Computed values

According to a mean-field microkinetic model on optB88-vdW//rev-vdW-DF2 (worse than guessing on published processes), thermal ALD of MoSi2 on Si-terminated tetragonal MoSi2(112) from Mo((CH3)3CN)2(N(CH3)2)2, then Si2H6 (doses: 10 Pa for 2 s then 100 Pa for 10 s, with 5 s purges) (remark: this model missed its lab check; growth from the precursor alone may be false; the model has no sink for the precursor's carbon, so any that stays limits growth; saturation is unsure, as dense layers rebuild the surface; no growth of MoSi2, with solid Si3N4 favoured; that may be false, as this functional puts deposition too far uphill) has a net Mo growth per cycle (100 °C) of 0.00 atoms/nm², a net Si growth per cycle (100 °C) of 0.00 atoms/nm², a net Mo growth per cycle (400 °C) of 0.00 atoms/nm² and a net Si growth per cycle (400 °C) of 0.00 atoms/nm². According to a mean-field microkinetic model on RPBE//rev-vdW-DF2 (worse than guessing on published processes), thermal ALD of Mo on Mo(110) from Mo(acac)3, then O2, then CH3OH (doses: 10 Pa for 2 s then 100 Pa for 10 s then 100 Pa for 10 s, with 5 s purges, acac: acetylacetonate) (remark: this model missed its lab check; the precursor already loosens a ligand as it lands; the model has no sink for the precursor's carbon, so any that stays limits growth; saturation is unsure, as dense layers rebuild the surface; no growth of Mo, with solid MoO2 favoured; that may be false, as this functional puts deposition too far uphill) has a net Mo growth per cycle (100 °C) of 0.00 atoms/nm².